Computed values

formula; system; theory; remark; result
amorphous Al2O3; reaction Al-O + CH3OH → Al-OCH3 + H-O of one molecule with one Al-O bond, at one 1.77 Å bond picked as typical, with the attacked Al bonded to 5 O, and the leaving O to 3 Al at angles of 127° and 130° to the bond, before the molecule comes; r2SCAN+rVV10; a learned potential made the glass; "Bader effective charge of the Al being attacked 2.50 e; q_Bader(leaving O) -1.67 e"
MgAl2O4 in non-crystalline form; reaction Al-O + H2O → Al-OH + H-O of one molecule with one Al-O bond, at one 1.84 Å bond picked for a low transition state, with the attacked Al bonded to 5 O, and the leaving O to 2 Al and 1 Mg at angles of 94° and 141° to the bond, with the molecule beside it, before it reacts; r2SCAN+rVV10; "a learned potential made the glass; other bonds change too"; "Bader effective charge of the Al being attacked 2.49 e; q_Bader(leaving O) -1.64 e; QTAIM charge of the molecule's O atom -1.36 e; Bader charge q(H) of the transferred atom 0.66 e"
Zr2Al2O7 in non-crystalline form; reaction Al-O + NH3 → Al-NH2 + H-O of one molecule with one Al-O bond, at one 1.85 Å bond picked for a low transition state, with the attacked Al bonded to 5 O, and the leaving O to 1 Al and 3 Zr at angles of 91°, 101° and 110° to the bond, with the molecule beside it, before it reacts; r2SCAN+rVV10; a learned potential made the glass; "Bader effective charge of the Al being attacked 2.51 e; q_Bader(leaving O) -1.42 e; QTAIM charge of the molecule's N atom -1.41 e; Bader charge q(H) of the transferred atom 0.48 e"
Al3O3N in non-crystalline form; reaction Al-O + H2O → Al-OH + H-O of one molecule with one Al-O bond, at one 1.72 Å bond picked as typical, with the attacked Al bonded to 3 O and 1 N, and the leaving O to 3 Al at angles of 109° and 144° to the bond, in the product; r2SCAN+rVV10; "a learned potential made the glass; other bonds change too; the attacked bond doesn't fully break"; "Bader effective charge of the Al being attacked 2.48 e; q_Bader(leaving O) -1.49 e; QTAIM charge of the molecule's O atom -1.49 e; Bader charge q(H) of the transferred atom 0.61 e"